DFT results

Within DFT (r2SCAN), Cs2RbBiF6 in P21/c is found to have a ΔE<sub>f</sub> of -2.84 eV atom⁻¹.
CsNbCl<sub>3</sub> in P6<sub>3</sub>/mmc, hexagonal was studied in DFT (r2SCAN), where its mean atomic volume equals 28.4 Å³/atom.